First-principles data

Q: What does PET-OMat-S (machine-learned potential) give for Cr4ZnCaS8 in F-43m?
A: The formation enthalpy is -0.88 eV atom⁻¹.

Task: estimate the LDA result for RuNi3 in Pmmn (remark: doubtful: it includes the strain energy of another functional's geometry).
Answer: formation enthalpy 0.11 eV atom⁻¹

Task: estimate the LDA result for wurtzite GaP in P63mc.
Answer: formation enthalpy -0.41 eV atom⁻¹
Experimentally, GaP (sphalerite, F-43m) has a formation enthalpy of -24.9 kcal/mol, or -0.54 eV/atom (298 K, from cell with black phosphorus, emf).

Q: What does PBEsol give for KCsSe3 in Cm?
A: The formation enthalpy is -0.80 eV atom⁻¹.

Task: estimate the PET-OMat-S (machine-learned potential) result for NiRuGe4 in R-3m.
Answer: formation enthalpy -0.12 eV atom⁻¹

Task: estimate the MS2 result for NiCoRuVSi8 in Cm (remark: doubtful: it includes the strain energy of another functional's geometry).
Answer: formation enthalpy -0.12 eV atom⁻¹

Task: estimate the LDA result for NbP in I4_1md (remark: doubtful: it includes the strain energy of another functional's geometry).
Answer: formation enthalpy -1.10 eV atom⁻¹

Q: What does revPBE+D3(BJ) give for Ga2In3AsSb4 in R3m (remark: doubtful: it includes the strain energy of another functional's geometry)?
A: The formation enthalpy is -0.05 eV atom⁻¹.